crystal	space group	case	functional	remark	theoretical VBM–CBM gap [eV]
MgGe<sub>2</sub>	P4<sub>2</sub>/mnm	-	DFT-LDA	-	0.00
Cr7Sn	Pm-3	on the lattice of Cr7Ge	DFT (PBEsol)	-	0.00
Ca<sub>3</sub>V<sub>2</sub>O<sub>7</sub>	I4/mmm	-	r2SCAN meta-GGA	doubtful	0.00
Sc<sub>2</sub>OS<sub>2</sub>	P4/nmm	+3.6% (001) biaxial strain	WC	doubtful: the gap is so narrow that the bands may be crossed or inverted	0.11